First-principles data

crystal & space group & case & theory & DOS within ~0.4 eV of E_F [states/eV per atom] \\
\hline
CaAuBi & R-3m, no. 166 & neutral antisite calcium on the gold sublattice, 24 atoms per supercell & r2SCAN & 0.251 \\